Computed values

We ran TASK on O_i near the SiO2/4H-SiC(1-100) interface (distance to interface 2 = 0.1 Å, in a-SiO2, CN(Si) = 3 at q = +2, CN(Si) = 2 at q = -2) (remark: one site in one model; includes a wider rearrangement of the stack; the defect moves or rebonds away from this site; the same calculation in HSE06 missed its lab check) and found that its position of the +1/0 charge transition level relative to the valence-band maximum of 4H-SiC is 1.07 eV.